crystal & space group & case & functional & remark & result \\
\hline
LaSi3 (lanthanum silicide) & Pmmn & - & DFT-HSE06 & - & average DOS within approximately ±0.2 eV of the Fermi level 0.438 states/eV per atom \\
BaMgSi & P4/nmm & - & LAK & - & average DOS within approximately ±0.2 eV of the Fermi level 0.076 states/eV per atom \\
ZrTaSi & Fmmm & - & DFT-r2SCAN & - & average DOS within approximately ±0.2 eV of the Fermi level 0.516 states/eV per atom; ħω_p (directional average) 4.019 eV; directionally averaged resistivity–mean free path product 14.71 10⁻¹⁶ Ω m²; total energy with respect to the P4/nmm structure 48.64 meV/atom \\
intermetallic Pd4InGaAl4 & C2/m & at 9 GPa & optB88-vdW & - & average DOS within approximately ±0.2 eV of the Fermi level 0.242 states/eV per atom \\
intermetallic TaRhCu4 & F-43m & - & DFT-PBEsol & - & average DOS within approximately ±0.2 eV of the Fermi level 0.337 states/eV per atom; Hill-averaged shear modulus GH 92.14 GPa; Hill Young's modulus EH 242.6 GPa; elastic constant C11 360.4 GPa; elastic constant C12 150.5 GPa; elastic constant C44 84.47 GPa \\
intermetallic Ru4Al3Sn & Pmmm & - & DFT-PBEsol & - & average DOS within approximately ±0.2 eV of the Fermi level 0.732 states/eV per atom; Hill-averaged shear modulus GH 109.0 GPa; Hill Young's modulus EH 280.0 GPa; Hill-averaged Poisson ratio 0.284; longitudinal wave speed cL in a polycrystal 6.347 km s⁻¹; vt (polycrystal) 3.486 km s⁻¹ \\
niobium (Nb) & Fddd & -0.75% biaxial strain in the (010) plane & DFT-PBEsol & - & average DOS within approximately ±0.2 eV of the Fermi level 1.100 states/eV per atom; mean Fermi velocity ⟨vF⟩ 5.687 10⁵ m/s; ΔE vs. the undeformed cell 1.347 meV/atom; average in-plane stress (tensile positive) -1.539 GPa \\
intermetallic MgYZn4 & P6/mmm & - & WC & - & average DOS within approximately ±0.2 eV of the Fermi level 0.513 states/eV per atom \\
intermetallic Ni5Al3 & Cmmm & - & DFT-HSE06 & - & average DOS within approximately ±0.2 eV of the Fermi level 0.273 states/eV per atom \\
ZrTiMo2N2 (zirconium titanium molybdenum nitride) & Pm & - & DFT-HSE06 & - & average DOS within approximately ±0.2 eV of the Fermi level 0.435 states/eV per atom \\
intermetallic MoCu3Zn2 & P4/mmm & - & LDA (VWN) & - & average DOS within approximately ±0.2 eV of the Fermi level 0.450 states/eV per atom \\
intermetallic TiSn & I4/mmm & - & DFT (LDA) & - & average DOS within approximately ±0.2 eV of the Fermi level 0.988 states/eV per atom; mean Fermi velocity ⟨vF⟩ 3.094 10⁵ m/s \\
intermetallic HfTiNi2W2 & Imm2 & - & HSE03 & - & average DOS within approximately ±0.2 eV of the Fermi level 0.683 states/eV per atom \\
intermetallic Ti2GaSn & I-4m2 & - & DFT-HSE06 & - & average DOS within approximately ±0.2 eV of the Fermi level 0.459 states/eV per atom; mean Fermi velocity ⟨vF⟩ 4.727 10⁵ m/s; Hill-averaged shear modulus GH 73.85 GPa; Hill Young's modulus EH 184.7 GPa; elastic constant C11 206.5 GPa; elastic constant C12 123.6 GPa \\
In3AlSbN3 & Pmm2 & - & DFT-HSE06 & doubtful & average DOS within approximately ±0.2 eV of the Fermi level 0.097 states/eV per atom \\
intermetallic Y2PtCu & Amm2 & - & LDA (VWN) & - & average DOS within approximately ±0.2 eV of the Fermi level 0.651 states/eV per atom; mean Fermi velocity ⟨vF⟩ 4.137 10⁵ m/s \\